DFT results

H-passivated Si(100)-2×1 surface made up of H–Si–Si–H dimers, band of the antisymmetric C-H stretch of CH2 bonded to C and Si (mixed with the antisymmetric C-H stretch of CH2 bonded to two C; one mode per cell) at the reacting site after the step Si-H* + Si(nPr)Cl3 → Si-Si(nPr)Cl2* + HCl, 1.2 nm² supercell | PBEsol (remark: not checked against measurements; the product may have lower forms; rough, from few k-points) | infrared intensity (per cell, summed over both in-plane directions) 6.4 km/mol
amorphous SiO2 with 4.1 OH/nm², band of the umbrella of CH3 bonded to N (2 modes per cell) at the reacting site after the step O-H* + O-Hf(NEtMe)3* → (O)2Hf(NEtMe)2* + HNEtMe (earlier: Hf(NEtMe)4 binds at O-H and loses NEtMe as HNEtMe), 1.5 nm² supercell | r2SCAN+rVV10 (remark: not checked against measurements; one small patch, and a learned potential made the glass; the product may have lower forms) | infrared intensity (per cell, field normal to the surface) 7.2 km/mol